DFT results

1. tetragonal LiBGeO4 (space group I-4): WC E_f -2.21 eV atom⁻¹